Computed values

bare Ru(0001), pinacolborane adsorbed, 1.01 nm² cell by rev-vdW-DF2//r2SCAN+rVV10 (remark: this method missed its lab check on desorption) -> molecular adsorption energy (negative if bound) -0.46 eV
amorphous Si₃N₄ with 4.3×10¹⁴ cm⁻² NH₂ and 4.3×10¹⁴ cm⁻² NH, tricarbonyl(trimethylenemethane)ruthenium adsorbed on a full inhibitor layer of butanoic acid (bound by nPrCOOH + NH2* → C4H7O2* + NH3; 4.3 per nm²), 1.16 nm² cell by rev-vdW-DF2//r2SCAN+rVV10 (remark: not checked against measurements; one patch of a glass that a learned potential made; the slab has a lower form) -> molecular adsorption energy (negative if bound) -0.51 eV
pristine W(110), trichloro(cyclopentadienyl)hafnium adsorbed on a full inhibitor layer of butanethiol (bound by BuSH → C4H9* + S* + ½ H2; 2.7 per nm²), 1.48 nm² cell by rev-vdW-DF2//r2SCAN+rVV10 (remark: not checked against measurements) -> molecular adsorption energy (negative if bound) -0.68 eV
amorphous Ta₂O₅ surface with an OH density of 4.7 nm⁻², HfCl4 adsorbed on a full inhibitor layer of butanethiol (bound by BuSH + OH* → C4H9S* + H2O; 3.1 per nm²), less one molecule per cell,, 1.27 nm² cell by optB88-vdW//r2SCAN+rVV10 (remark: not checked against measurements; includes a rearrangement of the surface; one patch of a glass that a learned potential made; the slab has a lower form) -> molecular adsorption energy (negative if bound) -1.83 eV